DFT results

| formula | symmetry | case | method | remark | result |
|---|---|---|---|---|---|
| C$_4$HgN$_4$Se$_4$Zn | I-4 | substitutional Si on the C site, 1 of 8 replaced | DFT (PBEsol) | doubtful: the cell isn't fully relaxed | ΔE$_{sub}$ 0.65 eV |
| Pb$_5$S$_7$Sn$_2$ | P-1 | (010) facet, thickness t = 13.0 Å | HSE12s | - | CBM depth below vacuum 3.30 eV |
| CCrN$_4$Ti$_4$ | C2/m | - | DFT (PBEsol) | not the ground state; doubtful: the average over energy may be far from the value at the Fermi level itself, and can even change the other way | density of electronic states g(E) within roughly 0.4 eV on either side of the Fermi level 0.452 states/eV per atom |
| Cl$_3$Rb | P-1 | (100) facet, thickness t = 16.5 Å | hybrid DFT (HSE06) | - | E$_{surf}$ 0.06 J/m2 |
| chalcopyrite CuInTe$_2$ | - | substitutional Ga on the In site, 1 of 8 replaced | PET-OMAD-S (machine-learned potential) | - | ΔE$_{sub}$ 0.02 eV |
| SeZr$_3$ | I-4 | (110) facet, thickness t = 7.8 Å | r2SCAN+D3(BJ) | - | workfunction 3.23 eV |
| Ge$_2$Hf$_3$Ni$_2$Si$_2$ | Cm | - | r2SCAN+rVV10 | - | V/N 15.3 Å³/atom |
| MgCd2Zn3O6 | P31m | - | DFT (r2SCAN) | - | conduction-band effective mass 0.19 m₀ |
| Cu$_7$Nb$_6$ | R-3m | - | DFT (r2SCAN) | - | density of electronic states g(E) within roughly 0.4 eV on either side of the Fermi level 0.960 states/eV per atom |
| PdAuIn2 | P-3m1 | (10-10) surface, 7.3 Å film | DFT (r2SCAN) | - | workfunction 3.94 eV |
| NbMn2 | P63/mmc | (10-10) surface, 12.4 Å film | DFT (PBEsol) | - | E$_{surf}$ 3.28 J/m2 |
| Ag$_2$AlInPd$_2$Zr$_2$ | P-4m2 | substitutional Cd on the In site, 1 of 4 replaced | r2SCAN+rVV10 | - | density of electronic states g(E) within roughly 0.4 eV on either side of the Fermi level 0.434 states/eV per atom |
| Cd4SnS3Te2 | R3m | (11-20) surface, 8.3 Å film | PET-OMat-S (machine-learned potential) | doubtful: the cells may differ in a second way, such as a distortion that only some of them made, so their differences needn't come from the stated change | E$_{surf}$ -0.01 J/m2 |
| chalcostibite CuS$_2$Sb | - | substitutional As on the Cu site, 1 of 8 replaced | DFT (r2SCAN) | - | lattice parameter a 6.130 Å; unit-cell parameter b 3.739 Å; unit cell dimension c 15.18 Å; avg. dopant–NN distance (4 neighbors) 2.663 Å; change in cell volume per atom 3.850 % |
| Ti6Al2N | P-3m1 | neutral Al-on-Ti antisite, 27-atom cell | hybrid DFT (HSE06) | - | density of electronic states g(E) within roughly 0.4 eV on either side of the Fermi level 0.579 states/eV per atom |
| ordered GaTe$_{0.5}$Se$_{0.5}$ | Pnma | 2D sheet, 2L | HISS+SOC | doubtful: the result may have an error that comes from the set-up or the analysis | conduction-band effective mass 0.22 m₀ |
| Y3Pd2Zn | P-3m1 | - | r2SCAN+rVV10 | - | density of electronic states g(E) within roughly 0.4 eV on either side of the Fermi level 0.615 states/eV per atom |
| AsBiHg | R3m | (11-20) facet, thickness t = 10.0 Å | HSE12s+SOC | doubtful: this k-mesh is coarse for a metal | valence band maximum below the vacuum level 4.34 eV |
| Al$_5$As$_3$GaSb$_3$ | Pm | neutral As vacancy (site 2 of 3), vs. pure elements, 24 atoms/cell | hybrid DFT (HSE06) | doubtful: it includes the strain energy of another functional's geometry | defect formation enthalpy ΔH$_f$ 4.23 eV |
| Cu$_2$MgPd$_3$ | P-3m1 | - | DFT (PBEsol) | - | lowest optical phonon frequency at Γ (imaginary shown as negative) 97.76 cm^-1 |
| Pd$_4$TiV | C2/m | - | optPBE-vdW | - | computed band gap E$_g$ 0.00 eV |
| Ge2Sb2SeTe4 | Cm | Cd substituting for Sb (next to 2 Se and 4 Te), 1 in 8 | MACE-MPA-0 (machine-learned potential) | - | ΔE$_{sub}$ -0.45 eV |
| GeMnZr | I4/mmm | (001) facet, thickness t = 13.5 Å | hybrid DFT (HSE06) | - | computed band gap E$_g$ 0.00 eV |
| LuO$_6$Ra$_2$Sb | Fm-3m | substitutional Ba on the Ra site, Ba doping level: 12.5% | hybrid DFT (HSE06) | - | computed largest eigenvalue gap in the neighborhood of the Fermi level 5.158 eV; computed HOMO-LUMO energy gap ΔE$_{HL}$ 5.158 eV |